compound & symmetry & case & theory & result \\
\hline
rhombohedral Sc3In2N5 & R3m, no. 160 & - & SCAN0 & computed band gap 3.38 eV \\
monoclinic Zn2Mg2SeTe3 & Cm, no. 8 & - & B3LYP & computed smallest direct gap 2.545 eV \\
HgZn4Te5 & I-4m2 & +3.6% shear strain between [100] and [001] & PBEsol & lowest optical phonon at the zone centre (negative if imaginary) 24.97 cm⁻¹ \\
dolomite-type MgSrC2O6 & - & - & MACE-MPA-0 (machine-learned potential) & shear modulus (Hill average) 33.89 GPa; Young's modulus (Hill average) 88.74 GPa; elastic constant C11 172.1 GPa; elastic constant C12 63.25 GPa; elastic constant C13 48.63 GPa; elastic constant C33 83.84 GPa \\